Calculated properties

Compound, Space group, Case, Method, Result
tetragonal TaMo5, P4/mmm, -, PBEsol, atomic volume 15.7 Å³ per atom
hexagonal NiSe, P63/mmc, "(10-10) surface, 12.7 Å film", r²SCAN, "near-Fermi-level density of states (DOS, window half-width ≈ 0.2 eV) 0.610 states/eV per atom"
tetragonal In2AlP2Sb, I4mm, -, r²SCAN, formation enthalpy -0.07 eV per atom
monoclinic Pt3TeSSe4, Cm, -, PBEsol, shortest interatomic distance 2.397 Å